Task: estimate the HSE result for V substituting for Si close to the interface of SiO2 with the polar 4H-SiC surfaces (1.3 Å into the 4H-SiC from interface 2, the C face, (000-1), of 4H-SiC against SiO2, at a site bonded to 4 C) (remark: one site in one model; this method missed its lab check).
Answer: isotropic 51V hyperfine parameter at the most spin-polarized atom in charge state 0 -112.2 MHz